Calculated properties

MnFePt$_2$Ni$_4$ [#12] ([001] axis strained by +2.25%, remaining dimensions unchanged) was studied in GGA-PBE, where its mean nearest-neighbour distance equals 2.624 angstrom, its shortest center-to-vertex distance in the Fe coordination polyhedron equals 2.624 angstrom and its longest Fe bond length in the first coordination shell equals 2.666 angstrom.
Within GGA-PBE, NaLaPI [#123] (lattice fixed to that of NaLaAsI) is found to have a mean nearest-neighbour distance of 3.083 angstrom and a P-site bond length averaged over the 6 nearest neighbours of 3.165 angstrom.